Simulation summary

Fe5CoNi4, (110) film, about 8 Å thick ({310} on the underlying tetragonal axes), with Pt for the outermost Fe / r²SCAN / density of states within about 0.2 eV of the Fermi energy 0.696 states/eV per atom / spin polarization near the Fermi level -53.29 % / highest spin moment of any atom 3.195 μ_B
tetragonal BaAgSn(100) slab (P4/nmm), 4.9 Å film / PBEsol+SOC (remark: doubtful) / density of states within about 0.2 eV of the Fermi energy 0.594 states/eV per atom
tetragonal RhCo₂ (P4/nmm) / r²SCAN / density of states within about 0.2 eV of the Fermi energy 1.086 states/eV per atom / spin polarization near the Fermi level -40.59 % / highest spin moment of any atom 2.000 μ_B
Sc2SbTe (R3m), (11-20) surface, 4.0 Å film / r²SCAN / density of states within about 0.2 eV of the Fermi energy 0.928 states/eV per atom
hexagonal Co₃Ni₂Ag(112̄0) slab (P6̄m2), 6.4 Å film / HSE06 (remark: doubtful: the cells may be in different spin or electronic states, so their differences needn't come from the stated change) / density of states within about 0.2 eV of the Fermi energy 0.191 states/eV per atom / spin polarization near the Fermi level 6.90 % / highest spin moment of any atom 2.155 μ_B
Ba3Au (R-3m) / PBEsol / density of states within about 0.2 eV of the Fermi energy 1.033 states/eV per atom / mean carrier speed at the Fermi energy 2.706 10⁵ m/s / polycrystalline shear modulus in the Voigt-Reuss-Hill approximation 5.62 GPa / Young's modulus E in the Hill approximation 14.56 GPa / c11 23.93 GPa / c12 7.07 GPa
orthorhombic NbW₃Mo₈(010) slab (Cmmm), 9.4 Å film / r²SCAN / density of states within about 0.2 eV of the Fermi energy 0.675 states/eV per atom
Ru4PdSi5 (P4/mmm) / optB88-vdW / density of states within about 0.2 eV of the Fermi energy 0.219 states/eV per atom
Ag3InGa3 (P63/mmc), (0001) surface, 4.7 Å film / r²SCAN (remark: doubtful) / density of states within about 0.2 eV of the Fermi energy 0.356 states/eV per atom
monoclinic SrFeO₂Cl(110) slab (C2/m), 10.8 Å film / LDA (remark: not the ground state) / density of states within about 0.2 eV of the Fermi energy 0.544 states/eV per atom / spin polarization near the Fermi level -35.66 % / highest spin moment of any atom 3.735 μ_B
Au₃Cu, slab model of the (0001) surface, about 12 Å thick ({0001} on the underlying hexagonal axes) / vdW-DF3-opt2 (remark: doubtful) / density of states within about 0.2 eV of the Fermi energy 0.322 states/eV per atom
tetragonal La₂NTe(100) slab (P4/nmm), 9.4 Å film / r²SCAN / density of states within about 0.2 eV of the Fermi energy 0.668 states/eV per atom
trigonal Sc₃Pd₂Ni(101̄0) slab (P3̄m1), 3.9 Å film / SG4 / density of states within about 0.2 eV of the Fermi energy 0.744 states/eV per atom
monoclinic CoCu₄Al₅(010) slab (C2/m), 4.0 Å film / PBEsol / density of states within about 0.2 eV of the Fermi energy 0.520 states/eV per atom / spin polarization near the Fermi level -2.64 % / highest spin moment of any atom 0.522 μ_B
tetragonal SrAu₂Al₂(100) slab (I4/mmm), 6.5 Å film / r2SCAN+SOC / density of states within about 0.2 eV of the Fermi energy 0.497 states/eV per atom
rhombohedral Ge₂Te₃(112̄0) slab (R3̄m), 10.1 Å film / mBEEF / density of states within about 0.2 eV of the Fermi energy 0.392 states/eV per atom
orthorhombic Mg₃IrCu(100) slab (Cmcm), 8.9 Å film / PBEsol (remark: doubtful) / density of states within about 0.2 eV of the Fermi energy 0.466 states/eV per atom
ThPb3, (111) film, about 11 Å thick / PBEsol / density of states within about 0.2 eV of the Fermi energy 0.809 states/eV per atom
orthorhombic CaPtGe (Imm2) / LDA / density of states within about 0.2 eV of the Fermi energy 0.373 states/eV per atom
BaPdP (P-6m2), (11-20) surface, 10.4 Å film / r²SCAN / density of states within about 0.2 eV of the Fermi energy 0.755 states/eV per atom
tetragonal Ti₂MoAu(110) slab (P4/mmm), 6.8 Å film / HSEsol / density of states within about 0.2 eV of the Fermi energy 0.513 states/eV per atom
tetragonal YCoRuGe₂(100) slab (I4̄m2), 4.0 Å film / rev-vdW-DF2 / density of states within about 0.2 eV of the Fermi energy 0.931 states/eV per atom / spin polarization near the Fermi level -29.99 %
Zr2NbSe6 (C2/m), sheet, 1 layer / r2SCAN+SOC / density of states within about 0.2 eV of the Fermi energy 0.367 states/eV per atom
tetragonal Y₅AgIn₄(101) slab (P4/mmm), 10.5 Å film / PBEsol / density of states within about 0.2 eV of the Fermi energy 1.010 states/eV per atom
rhombohedral BaIrIn₂(112̄0) slab (R3m), 4.7 Å film / HSE06 / density of states within about 0.2 eV of the Fermi energy 0.670 states/eV per atom
Ni3Cu (R-3m), (11-20) surface, 6.2 Å film / BEEF-vdW / density of states within about 0.2 eV of the Fermi energy 1.411 states/eV per atom / spin polarization near the Fermi level -70.78 % / highest spin moment of any atom 0.724 μ_B
monoclinic Ga₈Al₃(100) slab (C2/m), 12.8 Å film / LDA (remark: doubtful) / density of states within about 0.2 eV of the Fermi energy 0.351 states/eV per atom
rhombohedral RhPt₂Zn(112̄0) slab (R3̄m), 9.6 Å film / vdW-DF-cx / density of states within about 0.2 eV of the Fermi energy 1.315 states/eV per atom / spin polarization near the Fermi level -2.82 % / highest spin moment of any atom 0.378 μ_B
hexagonal Sc₂SbSe (P6̄m2) / PBEsol / density of states within about 0.2 eV of the Fermi energy 0.480 states/eV per atom / mean carrier speed at the Fermi energy 4.092 10⁵ m/s / polycrystalline shear modulus in the Voigt-Reuss-Hill approximation 45.45 GPa / Young's modulus E in the Hill approximation 114.0 GPa / c11 113.8 GPa / c12 43.72 GPa
cubic TiIrPdCu(110) slab (F4̄3m), 4.3 Å film / r²SCAN / density of states within about 0.2 eV of the Fermi energy 0.558 states/eV per atom
Pt7Pd2 (P-31m), (0001) surface, 13.5 Å film / HISS / density of states within about 0.2 eV of the Fermi energy 1.119 states/eV per atom
tetragonal MoNi₂Si₂(100) slab (P4/mbm), 6.7 Å film / HSE06 / density of states within about 0.2 eV of the Fermi energy 0.391 states/eV per atom